Relaxed structures from a DFT study of the reaction Ni(Me-amd)2* → Ni(Me-amd)* + Me-amd* on Al/Ni-terminated NiAl(110) precovered with 5.5 C2H5 per nm²

They can include metastable forms and reference structures, such as a clean host or a free molecule. Learned potentials proposed many of the starting structures, and made any amorphous part.

A slab (Al56C18H45Ni56), relaxed in rev-vdW-DF2 with the first 56 atoms held:
175
Lattice="14.112 0 0 -4.704 11.6418 0 0 0 25" pbc="T T F"
Ni 0 0 6
Ni 7.056 0 6
Al 4.704 0.832 6
Al 11.76 0.832 6
Ni 2.352 1.663 6
Ni 9.408 1.663 6
Al 0 2.495 6
Al 7.056 2.495 6
Ni 4.704 3.326 6
Ni 11.76 3.326 6
Al 2.352 4.158 6
Al 9.408 4.158 6
Ni 0 4.989 6
Ni 7.056 4.989 6
Al -2.352 5.821 6
Al 4.704 5.821 6
Ni 2.352 6.652 6
Ni 9.408 6.652 6
Al 0 7.484 6
Al 7.056 7.484 6
Ni -2.352 8.316 6
Ni 4.704 8.316 6
Al 2.352 9.147 6
Al 9.408 9.147 6
Ni 0 9.979 6
Ni 7.056 9.979 6
Al -2.352 10.81 6
Al 4.704 10.81 6
Ni 3.528 0 8.037
Ni 10.584 0 8.037
Al 1.176 0.832 8.037
Al 8.232 0.832 8.037
Ni 5.88 1.663 8.037
Ni 12.936 1.663 8.037
Al 3.528 2.495 8.037
Al 10.584 2.495 8.037
Ni 1.176 3.326 8.037
Ni 8.232 3.326 8.037
Al -1.176 4.158 8.037
Al 5.88 4.158 8.037
Ni 3.528 4.989 8.037
Ni 10.584 4.989 8.037
Al 1.176 5.821 8.037
Al 8.232 5.821 8.037
Ni -1.176 6.652 8.037
Ni 5.88 6.652 8.037
Al 3.528 7.484 8.037
Al 10.584 7.484 8.037
Ni 1.176 8.316 8.037
Ni 8.232 8.316 8.037
Al -1.176 9.147 8.037
Al 5.88 9.147 8.037
Ni -3.528 9.979 8.037
Ni 3.528 9.979 8.037
Al 1.176 10.81 8.037
Al 8.232 10.81 8.037
Al 4.723 0.8 10.002
Al 11.754 0.81 10.018
Ni 2.337 1.614 10.042
Ni 9.418 1.638 10.021
Ni 4.764 3.317 10.041
Al -2.317 5.799 10.027
Al 0.061 7.433 10.017
Al 7.083 7.459 9.982
Ni -2.335 8.279 10.033
Ni 4.7 8.267 10.025
Ni 0.052 9.946 9.997
Ni 7.106 9.992 10.024
Al 4.685 10.753 10.029
Ni 2.349 11.585 10.015
Al 0.021 2.461 10.087
Al 7.088 2.471 10.067
Ni 11.774 3.329 10.124
Al 2.381 4.125 10.092
Al 9.418 4.118 10.084
Al 4.737 5.769 10.059
Ni 9.411 6.628 10.129
Al 2.382 9.101 10.095
Al 9.454 9.13 10.06
Al -2.356 10.779 10.059
Ni 0.023 4.924 10.193
Ni 7.127 4.961 10.201
Ni 2.411 6.608 10.169
Ni 9.393 11.593 10.196
Ni 5.902 1.568 11.929
Ni 12.836 1.592 11.901
Ni 10.629 5.03 11.906
Ni -1.146 6.641 11.885
Ni 5.988 6.661 11.865
Ni 8.21 8.278 11.869
Ni -1.106 11.603 11.92
Ni 5.851 11.568 11.877
Al 3.602 2.403 12.012
Ni 1.151 8.283 11.988
Al 5.941 9.107 11.999
Al -1.136 9.166 11.999
Ni -3.516 9.955 12.046
Al 8.22 0.743 12.053
Ni 1.253 3.263 12.05
Ni 8.243 3.259 12.054
Ni 3.599 4.942 12.056
Ni 3.579 9.947 12.075
Al 1.24 0.769 12.211
Al 10.533 2.384 12.221
Al 5.918 4.068 12.236
Al 1.255 5.75 12.216
Al 3.649 7.481 12.233
Al 10.678 7.482 12.226
Al 1.181 10.776 12.152
Al -1.179 4.078 12.384
Al 8.308 5.821 12.49
Al 8.188 10.753 12.46
H 1.131 2.982 13.936
H 8.413 3.421 13.931
H 3.797 4.921 13.921
C 0.707 6.854 13.902
H 0.933 7.954 13.945
C -3.507 8.702 13.941
H 3.485 9.748 13.932
H -3.748 9.813 13.862
C 0.995 1.856 13.954
C 9.339 2.773 13.955
C 4.903 4.668 13.969
H -0.389 6.844 14.045
C 3.672 8.63 14.02
H -0.056 1.745 14.25
H 11.418 4.857 14.265
H 5.354 5.613 14.302
H 10.067 3.462 14.4
C -1.685 4.408 14.361
H 9.67 8.328 14.381
H 6.597 10.995 14.41
C 8.1 6.099 14.533
H 2.747 8.309 14.516
H 5.825 8.709 14.518
C 7.703 11.027 14.454
H 12.639 0.446 14.646
H 8.183 1.018 14.618
H 7.719 7.135 14.585
H -1.443 9.089 14.599
H 4.706 2.607 14.723
H -1.068 5.251 14.701
H 2.967 1.299 14.767
H 7.242 5.47 14.819
C 9.06 1.617 14.925
H 9.91 0.924 15.008
C 4.856 8.454 14.979
C -2.362 8.588 14.954
C 1.906 1.293 15.058
H 11.947 2.392 15.125
C 5.067 3.592 15.056
C 1.376 6.178 15.117
H 2.474 6.227 15.065
H 1.108 5.11 15.177
H 10.18 6.328 15.237
H -2.1 7.54 15.169
H 1.648 0.244 15.272
H 6.13 3.458 15.317
H 4.945 7.411 15.321
C 12.408 3.336 15.454
H 7.96 9.112 15.507
C 9.219 5.906 15.56
C 8.183 10.182 15.636
H -0.687 3.095 15.797
H 9.392 4.842 15.775
H 9.267 10.274 15.799
H 8.837 2.004 15.936
H -2.631 9.065 15.914
H 4.749 9.093 15.873
H 1.805 1.862 15.999
H 4.526 3.861 15.981
H 1.064 6.654 16.063
H 11.842 3.682 16.338
H 8.963 6.389 16.52
H 7.689 10.504 16.57
